DFT results

When Fe4O5Cl2 (Immm) is calculated with r2SCAN+U+rVV10, the largest atomic moment is 3.93 μB, the magnetisation is 0.00 T and the lead of parallel spins over the best other order is -196.2 meV per magnetic atom.